Calculated properties

We ran r2SCAN+rVV10 on a surface Ru atom (bonded to 9 Ru, and to Cl and Ta of the adsorbate; level with the adsorbate-free surface's top heavy atom) beside the adsorbed product of the step TaCl5 → TaCl4* + Cl* on pristine ruthenium (0001) substrate (adsorbate coverage of 0.99 per nm²) (remark: the product may have lower forms) and found that its Ru-Ru bond length (min) is 2.59 Å, its largest bond length d(Ru–Ru) is 2.82 Å, its Ru–Cl bond length to the adsorbate is 2.43 Å and its Ru–Ta bond length to the adsorbate is 2.95 Å.